Computed values

* bond-breaking step CH3OH* → CH3* + OH* on Mo(110) with a pre-adsorbed (Cp) layer of 2.3 nm⁻², slab cell with a surface area of 1.75 nm²: harmonic transition-state theory on r²SCAN+rVV10//rev-vdW-DF2 (remark: the same calculation in rev-vdW-DF2 missed its lab check on clean surfaces' barriers; any barrier to entering the layer is left out) log10 γ (reaction probability per gas-phase collision with the surface, no blocking by the layer, 300 °C) -3.3
* β-phase Si3N4(0001) at coverages of 6.0 NH2 nm⁻² and 6.0 NH nm⁻², reaction N-H* + BMe3 → N-BMe2* + CH4 (first ligand exchange), A_cell = 1.50 nm²: transition-state theory on r²SCAN+rVV10 (remark: this method missed its lab check on barriers) log_10 k(300 °C) for barrier crossing by the adsorbed reactant (k in s⁻¹) 0.9, log_10 k(400 °C) for barrier crossing by the adsorbed reactant (k in s⁻¹) 2.8
* the gas-phase protolysis SiH2I2 + H2O2 → SiHI2OOH + H2: PBE0-D3(BJ)//ωB97X-D3(BJ) ΔHr(T = 298 K) -70.5 kJ/mol
* Si(111), with one OH on each top Si atom, ordered monolayer of the silanetriol C4H12O3Si (O-H* + R-Si(OH)3 → O-Si(OH)2R* + H2O, R = butyl), coverage 3.13 molecules nm⁻², 2 per surface cell: BEEF-vdW on rev-vdW-DF2 geometries (remark: not checked against measurements; the silanes aren't cross-linked) per-molecule reaction energy ΔEr (from the uncoated surface and gaseous reactant, ΔEr < 0 favorable) -0.87 eV